Simulation summary

| crystal | symmetry | theory | atomic volume [Å³/atom] |
|---|---|---|---|
| YCo₄Sn₆ | No. 121 | GGA-PBEsol | 18.4 |
| Ba₅Ta₂Nb₂O₁₅ | No. 156 | GGA-PBEsol | 14.1 |
| Ba₂C₂Br | No. 15 | vdW-DF-cx | 26.5 |
| La2PbGe2 | P4/mbm | PET-MAD-S 1.6 (machine-learned potential) | 27.0 |
| ordered Si₀.₇₅Ge₀.₂₅O₂ | No. 18 | r²SCAN | 14.3 |
| BaIr₂In₅ | No. 71 | r²SCAN | 24.4 |
| Zr₂Al₃ | No. 43 | GGA-PBEsol | 18.3 |
| CuPt2NiAl4 | Pmmm | r²SCAN | 13.4 |